1. BaMg6In2 in P4/mmm: PBEsol+U computed band gap 0.00 eV
2. tetragonal CdHgZn₂Te₄ in P4̄2m: HSE computed band gap 1.25 eV